Computed values

Compound  Case  Functional  Remark  Characteristic distance from W to its nearest W neighbour [Å]  Typical W→Si NN distance [Å]  Characteristic distance from Si to its nearest Si neighbour [Å]
amorphous solid WSi₂  melt-quenched  DFT (PBEsol)  not fully relaxed; a learned potential made the glass  2.90  2.47  2.46